WC gives Nb$_{3}$GaC (Cmcm) a D(E) averaged from about 0.4 eV below to about 0.4 eV above E$_{F}$ of 0.453 states/eV per atom.